First-principles data

## Si(100)-2×1 with both atoms of every dimer capped by a single H, reaction Si-H* + HfBr4 → Si-HfBr3* + HBr (ligand exchange on a hydrogen-ended surface), surface supercell of 1.18 nm²
r²SCAN+rVV10 results
ZPE(TS) − ZPE(adsorbed state): -0.07 eV
ZPE correction to the apparent activation barrier, measured from the separated reactants: -0.07 eV
ΔE_ZPE of adsorption, prior to reaction: 0.00 eV
ZPE correction to the reaction energy, separated reactants → separated products: -0.06 eV

## HfF4(100), ligand transfer F* + SOCl2 → Cl* + SOFCl, which hands Cl to a top Hf atom (originally bonded to 6 F), 1.52 nm² cell
r²SCAN+rVV10 results
ΔE_ZPE for the barrier measured from the adsorbed state: -0.03 eV
zero-point vibrational energy correction to the TS energy, with separated reactants as the zero of energy: 0.02 eV
zero-point vibrational energy correction to the adsorption energy before reaction: 0.05 eV
ZPE correction to the reaction energy (separated reactants → separated products): 0.01 eV